[HSE] an O vacancy near the interface of orthorhombic Hf0.5Zr0.5O2(100) on amorphous SiO2, 1.8 Å into the orthorhombic Hf0.5Zr0.5O2 from interface 2, at a site bonded to 1 Hf + 2 Zr (remark: one site in one model): total spin magnetisation in charge state +2 = 0.00 μ_B, nearest Zr–Zr spacing across the vacancy for q = +2 = 3.66 angstrom
[HSE] O vacancy with added F near the interface of SiO2 on Si0.75Ge0.25(001) strained to Si, 1.8 Å into the amorphous SiO2 from interface 1 (remark: one site in one model): total spin magnetisation in charge state -1 = 0.00 μ_B, minimum bond length at the F atom (F–Si bond), charge state -1 = 1.588 angstrom, intrinsic atomic orbital (IAO) partial charge of F in charge state -1 = -0.55 e
[HSE] N on C's site with added H near the interface of SiO2 on 4H-SiC(11-20), 2.4 Å into the 4H-SiC from interface 1 (remark: one site in one model; the passivant doesn't stay bonded at the defect; its depth differs with its charge): total spin magnetisation in charge state +2 = 0.00 μ_B
[HSE06+D3(BJ)] Hf2=O• dangling bond near the a-HfO2/1L WSe2 interface, 1.5 Å into the amorphous HfO2 from interface 1 (remark: one site in one model): total spin magnetisation in charge state -1 = 0.00 μ_B, minimum bond length at the O atom (O–Hf bond), charge state -1 = 1.929 angstrom, intrinsic atomic orbital (IAO) partial charge of O in charge state -1 = -0.73 e